- pristine monoclinic HfO2(001), surface Hf atom (bonded to 6 O and H; 1.0 Å below the adsorbate-free surface's top heavy atom) beside reacted SiHMe3 (split into C3H9Si (on Hf and O) and H (on Hf)), adsorbed at an areal density of 0.95/nm²: r2SCAN ΔSCF on r2SCAN+rVV10 geometries (remark: its lab check passed, but had no case like this; the surface is metastable, as it has a lower form; its calibration, in a metal, may not carry over; other products may be lower; less sure for a transition metal in a compound) core-level Hf 4f7/2 binding energy (from the vacuum level of the adsorbate-free surface, calibrated to one measured line) 21.86 eV